Within VASP (PBE, initial state), the H<sub>3</sub>C-Si(O)-O-Si-Cl dimer configuration at ε = +1% is found to have a Si 2p core-level shift of the right atom of 1.10 eV.